When NbNiIr (P63/mmc) is calculated with r²SCAN, the reflectance at 450 nm is 57 %, the reflectance at 550 nm is 55 %, the reflectance at 633 nm is 49 % and the reflectance at 650 nm is 50 %. When Ca3Ni4Ge2 (C2/m) is calculated with r²SCAN, the reflectance at 450 nm is 50 %, the reflectance at 550 nm is 47 %, the reflectance at 633 nm is 53 % and the reflectance at 650 nm is 55 %. When Mg3Pd2Zn4 (C2/m) is calculated with r²SCAN, the reflectance at 450 nm is 60 %, the reflectance at 550 nm is 70 %, the reflectance at 633 nm is 73 % and the reflectance at 650 nm is 74 %. When Zr4Co3In16 (P4/mmm) is calculated with r²SCAN, the reflectance at 450 nm is 54 %, the reflectance at 550 nm is 52 %, the reflectance at 633 nm is 52 % and the reflectance at 650 nm is 53 %. When Cu6Zn3Ga2 (C2/m) is calculated with r²SCAN, the reflectance at 450 nm is 63 %, the reflectance at 550 nm is 65 %, the reflectance at 633 nm is 70 % and the reflectance at 650 nm is 71 %. We ran r²SCAN on YMgZr2N (P4/mmm) and found that its reflectance at 450 nm is 44 %, its reflectance at 550 nm is 46 %, its reflectance at 633 nm is 47 % and its reflectance at 650 nm is 47 %. When TiRh2Ir (P4/mmm) is calculated with r²SCAN, the reflectance at 450 nm is 69 %, the reflectance at 550 nm is 66 %, the reflectance at 633 nm is 63 % and the reflectance at 650 nm is 63 %. When Ni7SnP2 (I4/mmm) is calculated with r²SCAN, the reflectance at 450 nm is 50 %, the reflectance at 550 nm is 54 %, the reflectance at 633 nm is 57 % and the reflectance at 650 nm is 58 %. When CaCuSb (P6_3/mmc) is calculated with r²SCAN, the reflectance at 450 nm is 53 %, the reflectance at 550 nm is 54 %, the reflectance at 633 nm is 54 % and the reflectance at 650 nm is 54 %. We ran r²SCAN on Ti4GeN3 (P6_3/mmc) and found that its reflectance at 450 nm is 55 %, its reflectance at 550 nm is 71 %, its reflectance at 633 nm is 70 % and its reflectance at 650 nm is 69 %. We ran r²SCAN on AgAuZn2 (Fm-3m) and found that its reflectance at 450 nm is 56 %, its reflectance at 550 nm is 50 %, its reflectance at 633 nm is 93 % and its reflectance at 650 nm is 94 %. When YZn4Ga2 (Cmmm) is calculated with r²SCAN, the reflectance at 450 nm is 60 %, the reflectance at 550 nm is 63 %, the reflectance at 633 nm is 61 % and the reflectance at 650 nm is 60 %.